Simulation summary

C-for-O substitution with H introduced near the bixbyite In₂O₃(001)/amorphous Al₂O₃ heterointerface, at a depth of 2.5 Å from interface 1 in bixbyite In₂O₃ | TASK (remark: one site in one model; the passivant doesn't stay bonded at the defect; includes a wider rearrangement of the stack; an unsure charge correction; its depth differs with its charge; the same calculation in HSE06 missed its lab check) | +7/+3 transition level above the VBM of bixbyite In₂O₃: 1.73 eV